## Al₃ScGeO₈ [Cm]
LDA results
remark: doubtful: it includes the strain energy of another functional's geometry
E_f: -3.14 eV/atom

## TiScMg [I4mm]
r²SCAN results
mass density: 3.061 g cm⁻³
mean nearest-neighbour distance: 2.996 angstrom
lattice parameter a: 3.131 angstrom
cell length c: 12.96 angstrom
mean distance between the titanium site and the 12 closest atoms: 3.052 angstrom